DFT results

| formula | space group | case | functional | remark | result | measured |
|---|---|---|---|---|---|---|
| CuFeCl4 | - | sheet, -0.5% biaxial strain in its plane | DFT-PBEsol | - | average distance from each atom to its closest neighbor 2.372 Å; distance between the outermost atomic planes 2.881 Å; smallest first-neighbour distance of iron 2.392 Å; largest Fe–ligand distance in the first coordination shell 2.427 Å | - |
| ordered In0.5Ga0.5AlO3 | R3 | biaxially strained by +2.4% in the (0001) plane | WC | - | harmonic mean of the directional hole effective masses 1.633 mₑ | - |
| Bi2SbAsSe3Te3 | - | 2D sheet, in-plane ε_xx = ε_yy = -1% | DFT-PBEsol | doubtful | E_vac − E_CBM 4.7 eV | - |
| Al5P4Bi | I-4 | - | PET-OMat-S (machine-learned potential) | - | modulus of rigidity (Hill average) 42.13 GPa; aggregate Young's modulus Y (VRH) 105.4 GPa; elastic stiffness constant C11 118.4 GPa; elastic stiffness constant C12 41.01 GPa; elastic stiffness constant C13 51.27 GPa; elastic stiffness constant C33 110.6 GPa | - |
| ordered PbSe0.5Te0.5 | P4/mmm | ε_[110] = +1.5%, uniaxial | DFT-PBE | - | avg. transverse strain ε_T -0.106 % | - |
| indium bismuth oxide InBiO2 | P63/mmc | - | HSEsol | - | theoretical VBM–CBM gap 0.0 eV | - |
| In2PBr | R3m | - | PBE+D3(BJ) | - | crystallographic density D_x 4.394 g/cm3; average distance from each atom to its closest neighbor 2.713 Å; a 4.204 Å; lattice parameter c 25.22 Å; average distance from the In site to its first coordination shell 2.763 Å | - |
| KBiTe2 | R-3m | +0.8% biaxial strain in the (0001) plane | DFT-PBE | doubtful | total (electronic + ionic) dielectric constant 36 | - |
| vanadium oxide VO2 | I4/mmm | - | DFT-PBEsol | - | a 9.802 Å; lattice parameter c 5.777 Å; crystallographic density D_x 1.985 g/cm3; average distance from each atom to its closest neighbor 1.761 Å; smallest first-neighbour distance of vanadium 1.760 Å; largest V–ligand distance in the first coordination shell 1.764 Å | VO2 (P21/c): density 4.65 g/cm³ |
| Ru4Ge3C | R3 | ε_[0001] = +1.5%, uniaxial | optB88-vdW | doubtful: the gap is so narrow that the bands may be crossed or inverted | theoretical VBM–CBM gap 0.1 eV | - |
| BaPbO3 | Imma | started as C2/m | PW91 | - | theoretical VBM–CBM gap 0.3 eV | - |
| hafnium niobium oxide Hf3NbO8 | Pm-3m | at 1.5 gigapascals | DFT-PBEsol | - | theoretical VBM–CBM gap 0.0 eV | - |
| tin lead silicide Sn2PbSi | R3m | +2% axial strain along [0001] at fixed cross-section | r2SCAN+D3(BJ) | - | mean density of states in a window of roughly ±0.2 eV centred on E_F 0.103 states/eV per atom | - |
| Ag-Al compound AgAl3 | Pm-3m | - | WC | - | mean atomic volume 16 A^3/atom | - |
| W-Ir-Pt compound W6Ir5Pt | Pmm2 | at 10 gigapascals | DFT (r2SCAN) | - | a 2.739 Å; lattice parameter b 13.30 Å; lattice parameter c 4.812 Å; crystallographic density D_x 21.41 g/cm3; average distance from each atom to its closest neighbor 2.701 Å; smallest first-neighbour distance of iridium 2.677 Å | - |
| Al2NP | P3m1 | biaxially strained by -1.5% in the (0001) plane | DFT (r2SCAN) | - | E(ε) − E(0) 5.679 meV/atom; mean biaxial stress (tension positive) -4.077 GPa | - |
| cobalt chromium iron oxide Co2CrFe3O8 | R-3m | biaxially strained by -1.5% in the (0001) plane | DFT-PBE | - | theoretical VBM–CBM gap 0.0 eV | - |
| GaAlNP | R3m | - | DFT (LDA) | without LO-TO splitting | ω_max(Γ) 675 cm-1 | - |
| Sn2Si2CGe3 | R3m | (0001) biaxial strain, ε_∥ = -3%, ε_⊥ = 0 | DFT-PBEsol | - | average distance from each atom to its closest neighbor 2.262 Å; smallest first-neighbour distance of germanium 2.340 Å; largest Ge–ligand distance in the first coordination shell 2.595 Å | - |
| In4NP2Sb | P-4m2 | +2.25% shear strain between [001] and [100] | DFT-PBE | - | theoretical VBM–CBM gap 0.0 eV | - |
| chromium cobalt boride CrCoB8 | C2/m | - | PET-OMat-S (machine-learned potential) | - | min. optical phonon freq. at Γ (imag. as negative) 206.3 cm-1 | - |
| AlBN2 | Pmc21 | ε_[100] = +2%, uniaxial | DFT (r2SCAN) | doubtful | harmonic mean of the directional hole effective masses 0.969 mₑ | - |
| Ag-Cu-Sn compound Ag2CuSn | P-6m2 | constrained to the Pd2CuSn lattice | RPBE | doubtful | mean carrier speed at the Fermi energy 9.434 10⁵ m/s | - |
| ordered ZnSe0.5S0.5 | P-4m2 | (001) biaxial strain, ε_∥ = +2%, ε_⊥ = 0 | Stillinger-Weber (force field) | without LO-TO splitting | ω_max(Γ) 424 cm-1 | - |
| MoReS2Te2 | Imm2 | biaxially strained by -1% in the (001) plane | DFT-PBE | - | mean density of states in a window of roughly ±0.4 eV centred on E_F 0.367 states/eV per atom | - |
| scandium bismuth oxide ScBiO3 | R3c | - | DFT-PBE | without LO-TO splitting | ω_max(Γ) 633 cm-1 | - |
| NiVAsO6 | Cc | - | hybrid DFT (HSE06) | - | net magnetic moment μ 0.2 μ_B/atom | - |
| Na-Hg compound NaHg2 | P6/mmm | - | DFT-PBEsol | - | out-of-plane (c-axis) ρλ product 9.798 10⁻¹⁶ Ω m² | - |
| SnWS3Se | P3m1 | biaxially strained by +2% in the (0001) plane | r2SCAN+D3(BJ) | - | mean atomic volume 21 A^3/atom | - |
| TaSi2C3 | Imm2 | +3% biaxial strain in the (001) plane, other dimensions held | optB88-vdW | - | mean density of states in a window of roughly ±0.2 eV centred on E_F 0.227 states/eV per atom | - |
| Eu2V2O5 | Ima2 | - | PBE+U | - | a 15.72 Å; lattice parameter b 5.824 Å; lattice parameter c 5.576 Å | - |
| AlPt3 | Pm-3m | on the lattice of MnPt3 | DFT (r2SCAN) | - | theoretical VBM–CBM gap 0.0 eV | - |